r2SCAN+rVV10 predicts that the (100) surface of barium palladium sulfide BaPd2S4 (P21/m) has a surface energy γ of 0.87 J/m2.

r2SCAN meta-GGA gives L12 YTl3 a modulus of rigidity of 18 GPa and a Young's modulus of 50 GPa.